Computed values

formula  symmetry  case  method  formation energy [eV/atom]  experimental value
orthorhombic Mo7TaF48  Immm, no. 71  -  HSE06+D3  -2.46  -
hexagonal Al3MnTa2  P6_3/mmc, no. 194  -  r²SCAN+rVV10  -0.36  -
KS2O3  Cc  -  r²SCAN+rVV10  -1.50  formation enthalpy -1780.7 kJ/mol for K2S4O6 (298 K)
trigonal Sn4SrO9  P321, no. 150  -  r2SCAN meta-GGA  -1.90  -
tetragonal Al2AgAsSe2  I-4m2, no. 119  -  r²SCAN+rVV10  -0.65  -
AgAlS2  P3m1  -  r2SCAN meta-GGA  -0.84  -
monoclinic MoLa2LiO6  P2_1/c, no. 14  -  r2SCAN meta-GGA  -3.01  -
cubic OsZr63  Im-3m, no. 229  -  r2SCAN meta-GGA  0.08  -
tetragonal Ti3CaN  P4/mmm, no. 123  -  r2SCAN meta-GGA  -0.32  -
perovskite BiSrO3  -  -  r²SCANh  -1.96  -
triclinic SnNb8Ta7C16  P-1, no. 2  NM calculation  r2SCAN meta-GGA  -0.49  -
tetragonal CoHoSi  P4/nmm, no. 129  -  revTPSS  -0.81  -
HfNbC  P4/nmm  -  r2SCAN meta-GGA  -0.62  -
orthorhombic Nb8LiO14  Pbam, no. 55  -  r2SCAN meta-GGA  -2.62  -
monoclinic ordered AuTe0.5S0.5  Cm, no. 8  -  r²SCAN+rVV10  -0.07  -
rhombohedral MoZnBa2O6  R-3m, no. 166  -  r²SCAN+U  -2.54  -